| compound | case | functional | remark | result |
|---|---|---|---|---|
| hydroxylated wurtzite ZnO(0001), with 5.6 bridging OH per nm² | surface Zn atom (bonded to 3 O, and to O of the adsorbate; 1.3 Å below the adsorbate-free surface's top heavy atom) beside the adsorbed product of the step O-ZnEt* + OH → O-Zn(OH)* + Et (earlier: ZnEt2 binds at O-H and loses Et as C2H6), coverage 0.92 per nm² | HSE06 ΔSCF on r2SCAN+rVV10 geometries | its lab check passed, but had no case like this; the slab has an unscreened polarization field; the slab's own field lowers the top's lines by roughly 0.2 eV against the substrate's; the product may have lower forms | core-level Zn 2p3/2 binding-energy shift (relative to the substrate's own line) 0.46 eV |
| am-HfO2 with a surface OH concentration of 6.7 per nm² | Zn atom (in C2H5Zn; bonded to C, and to 2 O of the surface) of the adsorbed product of the step O-H* + ZnEt2 → O-ZnEt* + C2H6, coverage 0.84 per nm² | HSE06 ΔSCF on r2SCAN+rVV10 geometries | not checked against measurements; one small patch, and a learned potential made the glass; the product may have lower forms | core-level Zn 2p3/2 binding-energy shift (relative to Zn bonded to 2 C in gaseous ZnEt2) -1.87 eV |
| bare zinc-blende ZnS(110) | surface Zn atom (bonded to 3 S, and to O of the adsorbate; 0.3 Å below the adsorbate-free surface's top heavy atom) beside intact adsorbed EtOH, coverage 0.82 per nm² | PBEsol ΔSCF on r2SCAN+rVV10 geometries | its lab check passed, but had no case like this | core-level Zn 2p3/2 binding-energy shift (relative to the substrate's own line) -0.18 eV |
| hydroxylated monoclinic (-111) ZrO2 with surface densities of 2.3 × 10¹⁴ cm⁻² terminal OH, 2.3 × 10¹⁴ cm⁻² bridging OH and 2.3 × 10¹⁴ cm⁻² H2O | Zn atom (in C2H5Zn; bonded to C, and to 3 O of the surface) of the adsorbed product of the step O-H* + ZnEt2 → O-ZnEt* + C2H6, coverage 0.75 per nm² | PBEsol ΔSCF on r2SCAN+rVV10 geometries | not checked against measurements; the product may have lower forms | core-level Zn 2p3/2 binding-energy shift (relative to Zn bonded to 2 C in gaseous ZnEt2) -2.30 eV |